Computed values

At the r²SCAN+rVV10 level, the (101) facet of monoclinic Te3Zr (P21/m, No. 11) (Te termination above Zr, Te, Te and Te) shows a work function Φ of 4.56 eV. At the r2SCAN meta-GGA level, the (001) facet of orthorhombic Ni2Si2Sr (Cmcm, No. 63) (Sr termination above Si) shows a work function Φ of 2.84 eV. At the r2SCAN meta-GGA level, the (10-11) facet of rhombohedral IrO6RuSr2 (R-3, No. 148) (Ir termination above O) shows a work function Φ of 4.57 eV. According to r2SCAN meta-GGA, the (10-10) facet of hexagonal ErGeLi (P-62m, No. 189) (Li termination above ErGeLi) has a work function Φ of 2.88 eV. At the r2SCAN meta-GGA level, the (001) facet of orthorhombic GeS4Sc6 (Cmcm, No. 63) (a half layer of Sc termination above S and Sc) shows a work function Φ of 3.48 eV. According to r2SCAN meta-GGA, the (10-10) facet of trigonal CuNi3Si2Sr2 (P3m1, No. 156) (a half layer of SrNiCu termination above 2 Si) has a work function Φ of 3.10 eV. According to r2SCAN meta-GGA, the (10-11) facet of hexagonal AsCeNi (P-6m2, No. 187) (Ni termination above Ce) has a work function Φ of 2.86 eV. According to r2SCAN meta-GGA, the (101) surface of DyFe2Ge2 (I4/mmm) (ending in Dy over Fe) has a work function Φ of 2.66 eV.